Computed values

With LDA, we obtain for SnGe4C(010) (space group Cm, No. 8) (5.7 Å thick film) a density of states N(E) averaged over approximately EF ± 0.2 eV of 0.533 states/eV per atom.

With LDA, we obtain for the (100) face of chromium nitride Cr8N (space group P4_2/mnm, No. 136) (4.1 Å thick film) a density of states N(E) averaged over approximately EF ± 0.2 eV of 1.132 states/eV per atom.

With PBEsol, we obtain for the (110) face of HfPdAgAl intermetallic (space group F-43m, No. 216) (6.8 Å thick film) (remark: doubtful) a density of states N(E) averaged over approximately EF ± 0.2 eV of 0.717 states/eV per atom.

Calculations on the (110) face of zirconium titanium niobium nitride Zr2TiNbN4 (space group P4mm, No. 99) (4.4 Å thick film) with r2SCAN+SOC yield a density of states N(E) averaged over approximately EF ± 0.2 eV of 0.572 states/eV per atom.

Calculations on the (11-20) face of Ni2AgCuAl6 intermetallic (space group P3m1, No. 156) (8.2 Å thick film) with mBEEF yield a density of states N(E) averaged over approximately EF ± 0.2 eV of 0.307 states/eV per atom.

Calculations on a (10-10) thin film of scandium zirconium nitride ScZr2N3 (~11 Å thick ({211} of the parent cubic lattice), outermost N replaced by P) with HSE06 yield a density of states N(E) averaged over approximately EF ± 0.2 eV of 0.324 states/eV per atom.

Calculations on the (010) face of CaRhZn intermetallic (space group Pnma, No. 62) (4.4 Å thick film) with HSE06 yield a density of states N(E) averaged over approximately EF ± 0.2 eV of 0.322 states/eV per atom.

With rVV10, we obtain for an isolated sheet of vanadium selenide VSe5 (space group Cmcm, No. 63) (layer count 1) (remark: doubtful: the k-mesh, or the interpolation on it, may be too coarse) a density of states N(E) averaged over approximately EF ± 0.2 eV of 0.132 states/eV per atom.